[optB88-vdW//rev-vdW-DF2] the reaction CO2* → CO* + O* on Ir(111) precovered with 3.9 CO per nm², 1.03 nm² cell (remark: not checked against measurements): ΔE_r (each adsorbed species calculated separately) = -0.45 eV
[r²SCAN] amorphous Si3N4 with one added Au atom, q = +2 e, Fermi level in mid-gap, arithmetic mean over the global-minimum sites of the cells (remark: not checked against measurements; a learned potential made the glass; charge or spin leaves the guest in some cells; the guest binds to a flaw of the glass in some cells): formation energy in the Au-rich limit (bulk Au reference) = 4.28 eV, solution energy referenced to the isolated Au atom = 0.85 eV
[transition-state theory on r2SCAN+rVV10] α-quartz SiO2(10-10) with 7.6 vicinal silanols per nm², reaction O-H* + Si2Cl6 → O-Si(SiCl3)Cl2* + HCl (first ligand exchange; SiCl3 = trichlorosilyl), 1.31 nm² supercell (remark: this method missed its lab check on barriers): log10(k/s⁻¹) from the adsorbed state at 300 °C = 6.3, log10(k/s⁻¹) from the adsorbed state at 400 °C = 7.1
[TASK] interstitial O atom close to the interface of a-Al2O3 with bixbyite-type In2O3(001), 7.5 Å into the bixbyite In2O3 from interface 1, bonded to 1 In + 2 O at charge +2, bonded to 4 In at charge -2 (remark: one site in one model; one charge is only metastable; not converged with the cell's size; the same calculation in HSE06 missed its lab check): +2/+1 transition level above the VBM of bixbyite In2O3 = -0.11 eV
[rev-vdW-DF2] H* on Si-terminated NbSi2(10-12) pre-covered with 9.8 Si nm⁻², surface cell area 1.53 nm²: minimum adsorbate–surface H–Si distance = 1.50 Å
[RPBE ΔSCF on r2SCAN+rVV10 geometries] clean Co(0001), surface Co atom (bonded to 9 Co, and to I of the adsorbate; level with the adsorbate-free surface's top heavy atom; one of 7 alike) beside intact adsorbed HfI4, at a coverage of 1.19/nm² (remark: its lab check passed, but had no case like this; about the mean of a spin-split line): Co 2p3/2 CLS relative to the substrate component = -0.22 eV
[DD-r2SCAN] monoclinic hafnia (P21/c), Ca_{Hf}-H_{i}, spin-polarized, total moment 0 μB at charge state +1 and 1 μB at charge state 0, not the lowest-energy structure but a metastable one at charge state 0 (remark: one charge is never the lowest (negative U); such values missed their lab check): reorganization energy in charge state 0, from the optimized geometry of charge state +1 = 4.56 eV
[DD-PBE0 on HSE06 geometries] diamond cubic Si (Fd-3m), In on Si's site next to interstitial Co, charge 0, spin 1, about C3v symmetry, nucleus: Si with 4 Si at 2.34 to 2.37 Å, 4.53 Å from the atom with the most spin, mean of 6 alike (remark: the isotropic part lacks core polarization): ²⁹Si isotropic hf coupling (A_xx + A_yy + A_zz)/3 = -5.04 MHz, ²⁹Si anisotropic HFCC A_aniso (A∥ = A_iso + 2A_aniso) = -0.72 MHz